According to PBEsol, CuCa2Sr in #99 (with the lattice vectors of SrCa2Au) has a bulk resistivity at room temperature of 22.3 μΩ·cm.